Cd$_{2}$SbBr (space group I-42d, tetragonal)
functional: r2SCAN+rVV10
V/N: 34 Å^3/atom

Nowotny–Juza LiMgAs
functional: HSE06
V/N: 20 Å^3/atom

Y$_{8}$MnSc$_{18}$N$_{27}$ (space group C2/m, monoclinic)
functional: r2SCANh
V/N: 12 Å^3/atom

Ti$_{2}$NbTl (space group Cmcm, orthorhombic)
functional: r²SCAN
total magnetic moment per atom: 0.0 μB/atom

VBO4 (space group I-4)
functional: a fit to the RPA's screening (on r2SCAN's bands)
inverse range of the dielectric screening: 1.25 Å⁻¹

Y$_{3}$Cu$_{2}$Ga (0001) surface (space group P-3m1, trigonal)
functional: r2SCAN+rVV10
surface energy: 1.4 J m⁻²

La$_{5}$InTe$_{4}$ (space group I4/m, tetragonal)
functional: r2SCAN+rVV10
G-modulus: 28 GPa
modulus of elasticity in tension: 73 GPa

YMgCu$_{10}$ (space group Pmmm, orthorhombic), H$_{i}$
functional: r²SCAN
binding energy of a single interstitial H atom: 0.01 eV
relaxation volume of one H interstitial: 2.2 Å3
H-induced change in net cell magnetic moment (one atom added): 0.00 Bohr magnetons

NbZn$_{5}$ (130) surface (space group Cmmm, orthorhombic)
functional: r²SCAN
surface energy: 1.5 J m⁻²

Rb$_{8}$Li$_{8}$Mg$_{7}$FeO$_{16}$ (space group Cm, monoclinic)
functional: r²SCAN
incompressibility: 59 GPa

CdIn$_{4}$As$_{4}$Se (space group Pmn2$_{1}$, orthorhombic)
functional: r²SCAN
total magnetic moment per atom: 0.0 μB/atom

Ba6ZrO8 (space group Fm-3m)
functional: HSE06
theoretical minimum direct energy gap: 4.02 eV

ScPd$_{15}$Cu$_{4}$ (space group P4/mmm, tetragonal)
functional: r²SCAN
V/N: 14 Å^3/atom

TcZn8Si7Sb16 (space group I-4)
functional: PBEsol
total magnetic moment per atom: 0.0 μB/atom

SrPd$_{4}$Bi$_{12}$ (310) surface (space group Im-3, cubic)
functional: r2SCAN+rVV10
surface energy: 0.6 J m⁻²

cubic Laves phase ThIr$_{2}$
functional: r²SCAN
ρ$_{calc}$: 18.11 g cm⁻³
decomposition energy ΔE$_{d}$ (compound minus competing phases): 7 meV per atom
atomisation energy per atom: 7.59 eV/atom
Fermi-level density of states: 1.04 per eV per atom